WCe2C2 (space group P4_2/mnm)
functional: r²SCAN
electronic DOS at the Fermi energy: 1.00 per eV per atom

Y2Pt2Ga (space group Immm)
functional: r²SCAN
400–700 nm absorption cross section per volume of a sphere in water in the small-particle limit: 25 μm²/μm³
700–1350 nm absorption cross section per volume of a sphere in water in the small-particle limit: 5.7 μm²/μm³

Zn2Pd3Nb (space group P4/mmm)
functional: r²SCAN
ΔEf: -0.5 eV atom⁻¹

K4VP2S9 (space group Pna21)
functional: r²SCAN+rVV10
NV (300 K): 4.4e+19 cm^-3
separation of the two highest valence bands in the VBM spin channel: 0.00 eV
depth of the opposite-spin valence-band top below the VBM: 0.00 eV

Nb4Ru5Zn (space group P4/mmm)
functional: r²SCAN
average interband ε₂ between 800 and 2500 nm: 40

LiSr2C3H (space group P4/mbm)
functional: HSE06
theoretical band gap Eg: 1.9 eV

Er4(Te4O10)(SO4)4 (space group P-1)
functional: r²SCAN
elastic modulus c44: 16.0 GPa
elastic modulus c55: 22.5 GPa
elastic modulus c66: 36.4 GPa
elastic modulus c14: -4.3 GPa
elastic modulus c15: -1.2 GPa
elastic modulus c16: 14.9 GPa

PuCdF5 (space group C2/c)
functional: HSE06
theoretical Eg^dir: 3.12 eV